Simulation summary

* gaseous SeOBr2, name: dibromooxoselenium: G0W0@ωB97X-D3(BJ)//ωB97X-D3(BJ) (remark: not checked against measurements) binding energy of occupied level 10 (counted from the highest, with levels of like energy grouped) 21.3 eV, binding energy of occupied level 11 (counted from the highest, with levels of like energy grouped) 24.7 eV, binding energy of occupied level 12 (counted from the highest, with levels of like energy grouped) 25.7 eV, binding energy of occupied level 13 (counted from the highest, with levels of like energy grouped) 31.4 eV